Calculated properties

Ba2Au4ZnGaIn2 (space group C222) by AM05 => formation energy -0.5 eV atom⁻¹
Pb3ZnS3Te (space group Pm) by SevenNet-0 (machine-learned potential) => formation energy -0.5 eV atom⁻¹
Pt2AgCu (space group P4mm) by r2SCAN-L => formation energy 0.0 eV atom⁻¹
LiCaZrAu (space group F-43m) by SCAN+rVV10 => formation energy -0.3 eV atom⁻¹